unimolecular decomposition of WSF2(g) to WSF(g) and F(g) by PBE0-D3(BJ)//ωB97X-D3(BJ) (remark: not checked against measurements) → bond dissociation energy at 0 K 5.83 eV